Computed values

Compound & Space group & Case & Method & Result \\
\hline
HfTh$_{2}$O$_{3}$I$_{6}$ & Cm & - & DFT-LDA & volume 25.7 Å³ per atom \\
Ga2AlPSb2 & P3m1 & +1% biaxial strain in the (10-10) plane & vdW-DF3-opt2 & density of states within about 0.2 eV of the Fermi level 0.048 states/eV per atom \\